With r2SCAN+rVV10, we obtain for a (11-20)-oriented surface of FeCoNi (P3m1, #156) (thickness t = 6.3 Å) a work function of 4.26 eV.